Computed values

crystal  space group  case  method  remark  result
tetragonal ordered Ta0.1Nb0.9  P4/mmm  -  HSE12s  -  average DOS within approximately ±0.2 eV of the Fermi level 1.320 states/eV per atom
K3Na3Pt3SbTe5  P1  far pair  TM  doubtful: it includes the strain energy of another functional's geometry  pair interaction energy (negative = attractive) 0.003 eV
rhombohedral VSnO2  R-3m  Sn-site Pb, 25% Pb  TM  -  average DOS within approximately ±0.4 eV of the Fermi level 0.558 states/eV per atom; degree of spin polarisation around E_F 80.21 %; total spin magnetic moment of the cell 7.465 Bohr magnetons; largest local magnetic moment (spin contribution) 1.758 Bohr magnetons
TiPtSi2  Pmn21  (010) surface, 16.7 Å film  r2SCAN  -  electron work function 4.00 eV